| compound | symmetry | theory | result |
|---|---|---|---|
| In3Ga2As4P | R3m | GGA-PBEsol | average volume per atom 25.4 Å^3/atom |
| Zn<sub>2</sub>CdMgSe<sub>4</sub> | I-42m, no. 121 | GGA-PBEsol | elastic constant C<sub>33</sub> 77.04 GPa; elastic constant C<sub>44</sub> 27.51 GPa; polycrystalline Poisson's ratio ν (Hill average) 0.339; longitudinal sound velocity v<sub>l</sub> (polycrystalline) 4.125 km s⁻¹; isotropic aggregate V<sub>S</sub> 2.035 km s⁻¹; Debye characteristic temperature from elastic data 233.8 K |